formula & space group & case & theory & remark & A$_{iso}$(⁶⁹Ga) [MHz] & anisotropic part (A∥ − a$_{iso}$)/2 of the ⁶⁹Ga hyperfine interaction [MHz] \\
\hline
wurtzite GaN & P63mc & Ir on Ga's site, charge +1, spin 1/2, about Cs symmetry, nucleus: Ga with 4 N at 1.93 to 1.99 Å, 3.19 Å from the atom with the most spin, mean of 2 alike & r²SCAN on HSE06 geometries & the isotropic part lacks core polarization; in a test radical the isotropic part was over 25% off the all-electron value & -15.6 & 1.06 \\
cubic gallium phosphide & - & germanium incorporated on the phosphorus sublattice, charge 0, spin 1/2, about C1 symmetry, nucleus: Ga with 3 P at 2.34 to 2.36 Å and 1 Ge at 2.52 Å, 2.52 Å from the atom with the most spin & r²SCAN on HSE06 geometries & sensitive to the k-mesh; the isotropic part lacks core polarization; in a test radical the isotropic part was over 25% off the all-electron value & 38.5 & 39.8 \\
monoclinic gallium oxide & - & magnesium–aluminum complex ($\mathrm{Mg_{Ga}}$–$\mathrm{Al_{Ga}}$), charge 0, spin 1/2, on the Ga site with 6 O at a mean 2.00 Å and the Ga site with 6 O at a mean 2.00 Å, about C1 symmetry, nucleus: Ga with 4 O at 1.81 to 1.93 Å, 1.93 Å from the atom with the most spin & PBEsol on HSE06 geometries & the isotropic part lacks core polarization & -54.6 & 1.81 \\
zinc blende gallium arsenide & - & nitrogen–gallium complex ($\mathrm{N_{As}}$–$\mathrm{Ga_{As}}$), charge -1, spin 1/2, about C1 symmetry, nucleus: Ga with 1 N at 2.07 Å, 1 Ga at 2.43 Å and 2 As at 2.56 to 2.59 Å, 2.43 Å from the atom with the most spin & DFT-HSE06 & the isotropic part lacks core polarization & 76.6 & 11.1 \\